Computed values

Calculations on ZrAsS in Immm with hybrid DFT (HSE06) yield a calculated band gap Eg of 0.00 eV.
Calculations on the GaIrYLa (010) surface in Amm2 (10.4 Å slab) with DFT (r2SCAN) yield a calculated band gap Eg of 0.00 eV.
Calculations on the (101) surface of BaAlGeF in P4/nmm (3.9 Å film) with DFT (PBEsol) yield a calculated band gap Eg of 0.67 eV.
Calculations on the RbCsBr₂F₂ (100) surface in I4mm (4.2 Å slab) with HSEsol+SOC yield a calculated band gap Eg of 3.75 eV.
Calculations on AuHfN in I4/mmm with hybrid DFT (HSE06) yield a calculated band gap Eg of 0.00 eV.
Calculations on ZnHgS₂ in Pna2₁ with hybrid DFT (HSE06) yield a calculated band gap Eg of 1.71 eV.
Calculations on a (110) film of Bi3SbS6 (about 8 Å thick (on the ordered crystal's own axes)) with hybrid DFT (HSE06) yield a calculated band gap Eg of 1.29 eV.
With r²SCAN+rVV10, we obtain for Al₁₅Ag₂NiTi₃ in Cm a calculated band gap Eg of 0.00 eV.
With r²SCAN+rVV10, we obtain for Pt₂Zr₂Te₃Se₅ in Pm a calculated band gap Eg of 0.00 eV.
Calculations on Ca₂H₃F in Pmc2₁ with DFT (r2SCAN) yield a calculated band gap Eg of 4.22 eV.
Calculations on cubic monostrontium ruthenate with hybrid DFT (HSE06) yield a calculated band gap Eg of 0.00 eV. In the lab, SrRuO3 (phase not stated) shows a band gap of 0 eV (metallic, no gap).
Calculations on CrTiAs in P-62m with hybrid DFT (HSE06) yield a calculated band gap Eg of 0.00 eV.
With HSE12s, we obtain for Cu₂W₅Ti in P-4m2 a calculated band gap Eg of 0.00 eV.
Calculations on Au₂RbK₅Br₄ in C2 with DD-r²SCANH yield a calculated band gap Eg of 5.19 eV.
Calculations on NiPtS₄ in P2/m with HSE06+D3(BJ) yield a calculated band gap Eg of 0.00 eV.
Calculations on a film with its surfaces parallel to the (110) planes of WTa₂ (~9 Å thick ({611} of the parent cubic lattice), outermost W replaced by Mn) with WC yield a calculated band gap Eg of 0.00 eV.
With DFT (PBEsol), we obtain for CeGaO₃ (cerium gallate) in R-3c a calculated band gap Eg of 0.00 eV.
Calculations on a film with its surfaces parallel to the (010) planes of Cr₂W₃V₃ (t_film ≈ 8 Å, surface ∥ parent {110}_tet, Nb replacing the outermost V) with hybrid DFT (HSE06) yield a calculated band gap Eg of 0.00 eV.
Calculations on Ag3Pd3InSb in Imm2 with optB86b-vdW yield a calculated band gap Eg of 0.00 eV.
Calculations on the (001) surface of CaCO₃ (calcium carbonate) in P-1 (6.2 Å slab) with HISS yield a calculated band gap Eg of 6.93 eV.
With hybrid DFT (HSE06), we obtain for the Cu₂RhMg₃ (110) surface in P4/mmm (4.4 Å slab) a calculated band gap Eg of 0.00 eV.
Calculations on the ZnTi₂O (001) surface in Cmcm (10.3 Å slab) with hybrid DFT (HSE06) yield a calculated band gap Eg of 0.00 eV.
With SCAN, we obtain for Cd₂BeMg₃Se₆ in P1 a calculated band gap Eg of 2.36 eV.
With DFT (LDA), we obtain for Tl2CSe3 in C2/c a calculated band gap Eg of 1.25 eV.
Calculations on an atomically thin sheet of ZnPbO₂ in P4mm (2 monolayers) with rev-vdW-DF2 yield a calculated band gap Eg of 0.00 eV.
With hybrid DFT (HSE06), we obtain for Ru₃GeSi₂ in P4/mmm a calculated band gap Eg of 0.00 eV.
Calculations on an atomically thin sheet of GeO (germanium(II) oxide) in Pmn2₁ (1L) with hybrid DFT (HSE06) yield a calculated band gap Eg of 3.82 eV.
Calculations on a film with its surfaces parallel to the (101) planes of Al₂Rh₃W (t_film ≈ 11 Å, surface ∥ parent {301}_tet, Ga replacing the outermost Al) with hybrid DFT (HSE06) yield a calculated band gap Eg of 0.00 eV.
With DFT (r2SCAN), we obtain for AgF₃ (silver(III) fluoride) in Pnma a calculated band gap Eg of 0.00 eV.
Calculations on the L12 Ni₃Pt (111) surface in Pm-3m (4.2 Å slab) with hybrid DFT (HSE06) yield a calculated band gap Eg of 0.00 eV.
With DFT (LDA), we obtain for chalcopyrite-type zinc silicon diphosphide a calculated band gap Eg of 1.15 eV. Measurements on it find a band gap of 2.14 eV (124 K, pseudodirect or indirect, weak, E perpendicular to c, possibly defect-related, absorption).
Calculations on the HfSc₄Mg₃ (110) surface in P4/mmm (4.5 Å slab) with r²SCAN+SOC yield a calculated band gap Eg of 0.00 eV.